DFT results

Compound  Symmetry  Theory  Remark  Result
Ga5InAs3Sb3  No. 156  PET-MAD-S 1.6 (machine-learned potential)  -  formation energy per atom -0.30 eV atom⁻¹
ordered CdPbSe0.5Te1.5  No. 156  r2SCAN  -  calculated bandgap 1.55 eV
ordered Mo0.5W2.5Co  No. 115  PBEsol  -  magnetic moment per atom 0.29 μB/atom
Cu6ZnMg2Ba3  No. 12  HSEsol  doubtful: it includes the strain energy of another functional's geometry  mixing enthalpy with respect to R-3m BaMgCu2 and R-3m BaZnCu2 3.900 meV atom⁻¹
BiLi2Cs  No. 59  r2SCAN  -  highest Gamma-point phonon wavenumber of the calculated cell 378.0 1/cm
SnAu2Ni2Ag  No. 44  HSE06  -  calculated bandgap 0.00 eV
PtFe3B2  No. 42  r2SCAN  -  frequency of the lowest Γ-point optical mode (negative values denote imaginary frequencies) -81.18 1/cm
ordered Mg2Ta0.5Nb0.5N3  No. 8  r2SCAN  -  total (electronic + ionic) dielectric constant 9.8
AgRbSeTe2  No. 15  PET-OMat-S (machine-learned potential)  -  formation energy per atom -0.40 eV atom⁻¹
RhTi  No. 10  HISS  -  N(E) within ~0.2 eV of E_F 0.532 states/eV per atom
MgSc2O4  Fd-3m  revM06  -  calculated E_g^dir 7.845 eV
KAgO2  Cmcm  PBEsol  -  mean atomic volume 18.8 Å³ per atom